DFT results

InGaZnO4 in P2/m, Li_Zn–Hf_In pair, Ga and Zn ordered in rows, charge +1, spin 1/2, on the In site with 6 O at a mean 2.19 Å, about C1 symmetry, nucleus: O with 2 Ga at 1.97 Å and 1 Li at 2.14 Å, with the most spin; HSE06 hybrid DFT; ¹⁷O HFC principal value Aii (lowest in magnitude): 70.2 MHz; oxygen-17 hyperfine interaction tensor eigenvalue with the middle absolute value: 72.1 MHz; oxygen-17 hyperfine interaction tensor eigenvalue farthest from zero: -300 MHz; core-polarisation term of the isotropic ¹⁷O HFCC: 106 MHz